Calculated properties

Q: What does r²SCAN with semicore states give for a Ga atom (bonded to 4 O at 1.84 to 1.87 Å) in a-InGaZnO₄ model prepared by cooling at 270 K/ps (defect-free, quenched sample 7) (remark: such values missed their lab check; a learned potential made the glass)?
A: The quadrupole coupling C_Q of ⁷¹Ga is 21.7 MHz.

Task: estimate the r²SCAN-D4//ωB97X-D3(BJ) result for electron-induced dipolar dissociation (DD) of an isolated RuF molecule into Ru⁺ and F⁻ (remark: not checked against measurements; an atom's spin-orbit lowering may be too small).
Answer: thermochemical threshold energy at 0 K 8.61 eV

Q: What does LAK + Landauer transport give for S at the Σ11 (113)[1-10] symmetric tilt grain boundary in fcc Cu (substituting for Cu, 1.18 solute atoms per nm²) (remark: the same calculation in r2SCAN missed its lab check on pure metals' clean boundaries; may not be converged)?
A: The specific resistance added to the clean boundary's is 0.184 fΩ m², the specific resistance is 0.251 fΩ m², the mean electron reflection probability is 22.1 % and the Landauer conductance per area is 0.8811 ×10¹⁵ S/m².

Q: What does r²SCAN + Boltzmann transport with a constant mean free path give for BiSnK₂ (Pbcm, no. 57) (r2SCAN structure, axes c < a < b) (remark: this method missed its lab check; without dispersion, so weakly bound layers or chains may lie too far apart; a component's sign depends on the scattering that is assumed; so anisotropic that a polycrystal's value can lie far from the mean; numerically unsure, as it hardly conducts in one direction)?
A: The ordinary weak-field Hall coefficient at 295 K (negative if electron-like) (field along a) is -36.3 ×10⁻¹⁰ m³/C, the ordinary weak-field Hall coefficient at 295 K (negative if electron-like) (field along b) is -33.9 ×10⁻¹⁰ m³/C, the ordinary weak-field Hall coefficient at 295 K (negative if electron-like) (field along c) is -485 ×10⁻¹⁰ m³/C and the ordinary weak-field Hall coefficient at 295 K (negative if electron-like) (averaged over directions) is -185 ×10⁻¹⁰ m³/C.

Q: What does r²SCAN+rVV10 give for the etch step (*Si)2SiCl2 + Cl(g) → (*Si)SiCl3 + *Si• (Cl• breaking the Si-Si back bond; once the site has reacted with 1 Cl2) on Si(111) covered by 1 ML Cl (one per top Si atom) (1.15 nm² cell) (remark: an adsorbed atom starts beneath the surface; includes the strain of a crowded layer; its electronic state is in doubt; other bonds change too; without the halogen atom's spin-orbit coupling)?
A: The zero-point correction to the reaction energy (from the separated reactants to the product) is 0.00 eV.

Q: What does r²SCAN give for interstitial He at the inversion domain boundary of the type IDB* on (10-10) in InN (P63mc) (charge 0)?
A: The Bader charge of He (on the lowest site in the fault) is -0.07 e, the distance from He to its nearest atom (on the lowest site in the fault) is 2.388 Å, the Bader charge of He (far from the fault) is -0.07 e, the distance from He to its nearest atom (far from the fault) is 2.354 Å and the relaxation volume (far from the fault) is 3.0 Å³.

Task: estimate the LAK + defect scattering theory result for Re(Al) in AlRe₂ (I4/mmm, no. 139) (remark: not checked against measurements).
Answer: residual resistivity in the dilute limit (averaged over directions) 24.6 μΩ cm per at.%

Task: estimate the DLPNO-CCSD(T)/CBS//B3LYP-D4 plus ωB97M-V/SMD solvation result for the aqueous oxidation of the Si-H bond of SiH2F-H by HO2⁻ (3 further explicit waters, etchant at 1 mol/L, multistep oxidation) (remark: this method missed its lab check; in ωB97M-V/SMD it lies below a neighboring minimum, so is no barrier from that side).
Answer: Gibbs energy of the first transition state relative to the separated reactants (Si-O forms, 25 °C) 20.9 kJ/mol

Q: What does r²SCAN give for an O atom (bonded to 4 Zn; 3.54 Å from the defect) at an O vacancy (charge +2; the missing O was bonded to 2 In and 2 Zn; nearest metals Zn at 1.9 Å, In at 2.2 Å, In at 2.3 Å, Zn at 2.5 Å and In at 3.6 Å) in amorphous phase of In-Ga-Zn-O with 3:1:2 cation stoichiometry (remark: such values missed their lab check; a learned potential made the glass)?
A: The quadrupole coupling C_Q of ¹⁷O is -3.15 MHz and the field-gradient asymmetry η is 0.77.

Task: estimate the optB88-vdW//rev-vdW-DF2 result for the reaction Al(CH3CH(CH2)CH3)(N(CH3)2)* → Al(CH3CH(CH2)CH3)* + N(CH3)2* on Al-terminated γ-TiAl(110) (remark: this method puts whole depositions too far uphill).
Answer: reaction energy (each species adsorbed separately) 0.24 eV

Task: estimate the harmonic transition-state theory on RPBE//rev-vdW-DF2 result for the reaction Ru(C2H5)Cp(CO)2* → Ru(cyclo[CCHCHCHCH])(C2H5)(CO)2* + H* on Ru(10-15) precovered with 8.9 NH per nm² (1.69 nm² cell) (remark: may be too fast, as any rise to the separated fragments isn't counted).
Answer: log10 of the reaction probability per collision from the gas (300 °C, if the layer doesn't block it) -26.1

Task: estimate the rev-vdW-DF2//r²SCAN+rVV10 result for the ligand transfer F* + AlCl(CH3)2 → Cl* + AlF(CH3)2, which hands Cl to a top Ga atom (originally bonded to 3 F and 2 O; already with 1 Cl in place of as many F) on fluorinated β-Ga2O3(010), with 11.6 F per nm² (1.37 nm² cell) (remark: not checked against measurements; the surface is metastable, as it has a lower form).
Answer: adsorption energy before reaction (negative if bound) -1.77 eV

Task: estimate the HSE06 ΔSCF on r²SCAN+rVV10 geometries result for a C atom (bonded to H, C and N; C-C 1.37 Å, C-N 1.37 Å) of intact adsorbed pyrrole on bare alpha-Al₂O₃ (0001) (coverage 0.73 per nm²).
Answer: core-level C 1s binding energy (from the vacuum level of the adsorbate-free surface, calibrated to one measured line) 290.78 eV

Task: estimate the r²SCAN+rVV10 result for the reaction Ru(tmm)(CO)3 → Ru(tmm)(CO)2* + CO (Ru(tmm)(CO)3 = tricarbonyl(trimethylenemethane)ruthenium) at a full inhibitor layer of pivalic acid (bound by tBuCOOH + OH* → C5H9O2* + H2O; 2.8 per nm²), less one molecule per cell, on amorphous SiO₂ with 4.1×10¹⁴ OH/cm² (1.45 nm² cell) (remark: one patch of a glass that a learned potential made; the slab has a lower form).
Answer: reacting Ru-O distance at the transition state 2.85 Å and reacting Ru-C distance at the transition state 2.89 Å

Q: What does r²SCAN+rVV10 on r²SCAN geometries give for an extra Pb atom in hydrogenated amorphous silicon carbonitride (SiCN:H) with 39% H (Fermi level at mid-gap) (remark: not checked against measurements; the glass is a bond-switching model; no lower charge was tried)?
A: The most stable charge state is 0.00 e.

Task: estimate the HISS result for amorphous indium gallium oxide (In:Ga = 1:5 in atomic ratio) with interstitial fluorine (at a site where it rests at charge -1 as a fluoride ion, with F bonded to Ga at 1.96 Å, In at 2.23 Å, Fermi level at the conduction band minimum, against ½F2) (remark: a learned potential made the glass; not checked against measurements; one site in one model).
Answer: formation energy (charge -1) -3.91 eV

Q: What does r²SCAN give for zinc-blende SiC (3C, F-43m) containing 7.6×10²⁰ P atoms/cm³ in place of 1.56% of the C atoms (periodic array of neutral dopants, at the undoped r2SCAN lattice, no spin-orbit coupling) (remark: not checked against measurements)?
A: The shift of the valence band edge on doping (aligned at the host's cores) is -0.008 eV, the spectral weight kept by the valence band edge is 99 %, the share of the valence band edge on P is 2.1 %, the shift of the conduction band edge on doping (aligned at the host's cores) is -0.062 eV, the spectral weight kept by the conduction band edge is 99 % and the share of the conduction band edge on P is 1.7 %.

Task: estimate the ωB97M-V/SMD//B3LYP-D4 with 12 explicit outer waters result for the aqueous-phase ligand substitution step [Ni(H₂O)₆]²⁺ + C₅H₅N ⇄ [Ni(C₅H₅N)(H₂O)₅]²⁺ + H₂O (ligand, in any protonation state: pyridine) (remark: this method missed its lab check; the method's mean absolute error on like measurements is 1.8 log units).
Answer: log10 of the binding constant at 25 °C 6.0 and standard Gibbs energy of reaction at 25 °C -34.5 kJ/mol

Task: estimate the B2GP-PLYP-D3(BJ)//ωB97X-D3(BJ) result for the gas-phase dissociation SiMeF3 → SiMeF2 + F (remark: not checked against measurements).
Answer: bond dissociation energy at 0 K 6.99 eV

Task: estimate the LAK ΔSCF on r²SCAN geometries result for an O atom (neighbours Ga at 1.90 Å (which has 4 O), In at 2.10 Å (5 O), In at 2.22 Å (5 O), In at 2.32 Å (6 O); 2.71 Å from the defect) at an O vacancy holding one H (charge +1; as H on metal; the missing O was bonded to 3 In; nearest metals In at 2.1 Å, In at 2.3 Å, In at 2.4 Å, In at 2.9 Å and Zn at 3.2 Å) in amorphous phase of In-Ga-Zn-O with 10:1:1 cation stoichiometry (remark: not checked against measurements; a learned potential made the glass; without the cell's charged background, about 0.2 eV higher per unit of positive charge).
Answer: core-level O 1s binding-energy shift (relative to its element's mean in the defect-free film) 0.88 eV

Q: What does DD-r²SCAN give for Cd on Si's site in beta-Si3N4 (P63/m) (net spin 2 μB at charge 0 and 1 μB at charge -1) (remark: the spin is unsure; from an extrapolated curve; such barriers missed their lab check, and real ones can be far lower)?
A: The classical capture barrier from the configuration-coordinate curves (hole capture at charge -1) is 0.19 eV.

Task: estimate the ωB97M-V//ωB97X-D3(BJ) result for gaseous CoF2(NH2) (name: amidodifluorocobalt).
Answer: Co 3d share of the orbital emptied by vertical ionization 87 %, Co 4s share of the orbital emptied by vertical ionization 8 %, F 2p share of the orbital emptied by vertical ionization 4 % and root-mean-square radius of the orbital emptied by vertical ionization 0.8 Å

Q: What does LAK on r²SCAN geometries give for C2/m β-Ga₂O₃ with 1.67% H substitution on the O sublattice (9.5×10²⁰ dopants/cm³) (periodic array of neutral dopants, site beside 3 Ga (1 of them tetrahedral), at the undoped r2SCAN lattice, site symmetry m, no spin-orbit coupling) (remark: the same calculation in HSE06 missed its lab check; another form is close in energy, and other methods may prefer it)?
A: The optical effective mass along a (undoped host with as many electrons in rigid bands) is 0.436 m_e, the optical effective mass along b (undoped host with as many electrons in rigid bands) is 0.425 m_e and the optical effective mass normal to a and b (undoped host with as many electrons in rigid bands) is 0.419 m_e.

Task: estimate the ωB97M-V//ωB97X-D3(BJ) result for gaseous Si(O)Me (name: methyloxosilicon).
Answer: change in the cation's energy on relaxing from the neutral's geometry -0.82 eV and change in the anion's energy on relaxing from the neutral's geometry -0.25 eV

Q: What does HSE06 ΔSCF on r²SCAN+rVV10 geometries give for a surface Hf atom (bonded to 6 O, and to O of the adsorbate; 1.6 Å below the adsorbate-free surface's top heavy atom) beside the adsorbed product of the step O-SiMe2(NMe2)* + H2O → O-SiMe2(OH)* + HNMe2 (earlier: SiMe2(NMe2)2 binds at O-H and loses NMe2 as HNMe2) on hydroxylated monoclinic HfO₂(-111) surface (2.3 terminal OH/nm², 2.3 bridging OH/nm²) (coverage 0.76 per nm²) (remark: its lab check passed, but had no case like this; its calibration, in a metal, may not carry over; the product may have lower forms; less sure for a transition metal in a compound)?
A: The core-level Hf 4f7/2 binding energy (from the vacuum level of the adsorbate-free surface, calibrated to one measured line) is 21.57 eV.

Q: What does HSE06 give for polar Pca2₁ ZrO₂ containing Zn on 9.38% of cation sites together with compensating O-site vacancies on 4.69% of O sites (stress-free, one quasi-random Zr29Zn3O61 cell, single domain, axis 1 the long one and 3 along the polarization as counted from fluorite) (remark: not checked against measurements)?
A: The elastic constant C44 is 67 GPa, the elastic constant C55 is 66 GPa and the elastic constant C66 is 87 GPa.

Task: estimate the r²SCAN+rVV10//rev-vdW-DF2 result for CHCC(C)CHCHC* dissociation into CHCCCHCHC* and C* on Ir(211) (remark: not checked against measurements).
Answer: reaction energy (each species adsorbed separately) -0.42 eV

Task: estimate the B2GP-PLYP-D3(BJ)//ωB97X-D3(BJ) result for ion-pair production in the gas phase (e + SeO₂F₂ → SeOF₂⁺ + O⁻ + e) (remark: not checked against measurements).
Answer: thermochemical threshold energy at 0 K 12.64 eV

Q: What does HISS give for Auᵢ in 4H-silicon carbide (net spin 1 μB at charge 0 and 0 μB at charge -1, in a metastable form at charge 0) (remark: one charge is never the lowest (negative U); such values missed their lab check)?
A: The vertical emission energy if radiative (electron capture at charge 0) is 0.67 eV, the vertical photoionization energy (electron release from charge -1) is 1.68 eV, the vertical emission energy if radiative (hole capture at charge -1) is 2.00 eV and the vertical photoionization energy (hole release from charge 0) is 3.01 eV.

Q: What does RPBE give for F(Au) in gold (Au) (Fm-3m, no. 225) (remark: not checked against measurements)?
A: The formation energy relative to that of F's most stable site is 0.00 eV.

Q: What does CCSD(T)//ωB97X-D3(BJ) give for the loss of F⁻ from SiHFCl on gas-phase electron attachment to leave neutral SiHCl (remark: not checked against measurements)?
A: The thermochemical threshold energy at 0 K is 1.76 eV.

Task: estimate the optB88-vdW//r²SCAN+rVV10 result for bis(tert-butylimido)bis(dimethylamido)molybdenum adsorbed on a full inhibitor layer of bis(dimethylamino)dimethylsilane (bound by SiMe2(NMe2)2 → SiC4H12N* + C2H6N*; 1.3 per nm²) on clean W(110) (1.48 nm² cell) (remark: not checked against measurements).
Answer: molecular adsorption energy (negative if bound) -0.98 eV